Task: estimate the r²SCAN+D4 result for Br1 H1 La1 (R-3m).
Answer: bulk modulus 25 GPa

Q: What does r²SCAN+rVV10 give for Ag1 P3 Si2 (Cc)?
A: The magnetic moment is 0.00 μB per atom.

Q: What does r2SCAN meta-GGA give for the (001) surface of Hf4Se (I-42d)?
A: The work function is 3.37 eV.

Q: What does r2SCAN meta-GGA give for the (130) surface of Mg-Co-Al compound MgCoAl<sub>2</sub> (Cmcm) (no spin)?
A: The work function is 3.61 eV.

Q: What does r2SCAN meta-GGA give for double perovskite Ba2MnMoO6 (Fm-3m)?
A: The magnetic moment is 0.00 μB per atom.

Task: estimate the r2SCAN meta-GGA result for As1 Au1 Sb2 (P4mm).
Answer: volume 23.7 Å³ per atom

Q: What does r2SCAN meta-GGA give for lithium chromium vanadium oxide (Li<sub>3</sub>Cr<sub>2</sub>VO<sub>6</sub>) (C2/m)?
A: The formation energy is -2.47 eV per atom.

Q: What does RPBE give for the (001) surface of platinum germanide (Pt<sub>2</sub>Ge) (I4/mmm) (slab: large)?
A: The adsorption energy of H by RPBE is -0.31 eV, the adsorption energy of S by RPBE is -0.773 eV and the adsorption energy of H less that of S by RPBE is 0.47 eV.